First-principles data

Task: estimate the r2SCAN+rVV10 result for Th3Pt3As4 (space group I-43d, #220).
Answer: energy of formation -1.3 eV/atom

Q: What does r2SCAN+rVV10 give for LiInI4 (space group I-4, #82)?
A: The net moment is 0.0 μB/atom.

Task: estimate the r2SCAN result for Ba2MnZn2P2O2 (space group I4/mmm).
Answer: energy of formation -1.6 eV/atom

Task: estimate the HSEsol result for CsAuBrCl2 (space group I4/mmm, #139).
Answer: computed band gap 1.7 eV

Task: estimate the r2SCAN result for MnGeF6 (space group R-3, #148).
Answer: volume 13 Å³/atom

Q: What does r2SCAN give for MoReOsAl (space group F-43m, #216)?
A: The density is 14.31 g/cm³, the energy above competing phases is 85 meV/atom, the cohesive energy is 6.41 eV/atom and the states at Fermi level is 0.369 per eV per atom.

Task: estimate the r2SCAN result for LiLuOF2 (space group P21/m, #11).
Answer: density 6.66 g/cm³ and cohesive energy 5.81 eV/atom

Task: estimate the PBEsol+DMFT at 600 K result for Sr2TiMoO6 (space group Fm-3m, #225) (double counting: following, kelvin: 600).
Answer: magnetic ions' share of the states at the poorer edge of the gap by DMFT, taken as 0 if there is no gap or a wide band sets it 0.0 %